{"compound": "Pca2_1 ZrO2 (010) slab in vacuum (4 cation layers)", "system": "polar axis c, with 2 × (O replaced by 2 F) on each face per 27 Å² cell", "method": "HSE06 on r2SCAN+rVV10 geometries", "remark": "this method missed its lab check; it may have no barrier to the lower form; only metastable; the k-mesh can miss a band edge", "ionisation energy from the bulk band edge (face with the higher vacuum level) [eV]": 10.67, "IE from the bulk valence band edge (lower-E_vac face) [eV]": 8.76}
{"compound": "isolated slab with 6 metal-atom layers built from bulk P21/c Hf0.5Zr0.5O2 in the (001) orientation", "system": "Hf and Zr in alternate planes, with 1 × (O replaced by 2 F) on each face per 27 Å² cell", "method": "r2SCAN+rVV10", "remark": "not checked against measurements; the k-mesh can miss a band edge", "higher of the two faces' vacuum levels minus the valence band edge energy [eV]": 7.56, "surface ionization potential on the side where the vacuum level lies lower [eV]": 7.48, "electron affinity E_ea of the termination with the higher vacuum energy [eV]": 3.35, "electron affinity of the surface with the lower vacuum level [eV]": 3.27, "calculated band gap (counting any surface states) [eV]": 4.2}
{"compound": "t-HfO2 (101) slab in vacuum (P42/nmc, 5 cation layers)", "system": "indexed on a 3.6 × 3.6 × 5.2 Å cell, with 3 HCl taken up on each face per 45 Å² cell", "method": "r2SCAN+rVV10", "remark": "not checked against measurements; it may have no barrier to the lower form; some molecules are loosely bound and turn easily; sensitive to the arrangement of H; only metastable; the k-mesh can miss a band edge", "average ionization potential of the two surfaces [eV]": 7.91, "mean electron affinity of the two faces [eV]": 3.23, "calculated band gap (counting any surface states) [eV]": 4.7}
{"compound": "free-standing (100) film of 2 cation layers cut from body-centred tetragonal (P42/mnm) GaN", "system": "indexed on a 5.5 × 5.5 × 3.2 Å cell, bare", "method": "one-shot HSE06 on r2SCAN+rVV10 orbitals and geometries", "remark": "not checked against measurements; the k-mesh can miss a band edge", "average ionization potential of the two surfaces [eV]": 6.32, "mean electron affinity of the two faces [eV]": 2.83, "calculated band gap (counting any surface states) [eV]": 3.5}